Simulation summary

* Ti4TaSiGe6 [#3]: PBEsol mean distance from Si to its 10 nearest neighbours 2.755 Å, mean distance from Ta to its 10 nearest neighbours 2.760 Å
* W2MoSi4Ge2 [#5]: PBEsol mean distance from Si to its 10 nearest neighbours 2.642 Å, mean distance from Ge to its 10 nearest neighbours 2.652 Å
* Ti4Ge2Ni5Si [#5]: PBEsol mean distance from Si to its 10 nearest neighbours 2.609 Å, mean distance from Ni to its 10 nearest neighbours 2.595 Å
* W2MoSi3Ge3 [#5]: PBEsol mean distance from Si to its 10 nearest neighbours 2.661 Å, mean distance from Ge to its 10 nearest neighbours 2.664 Å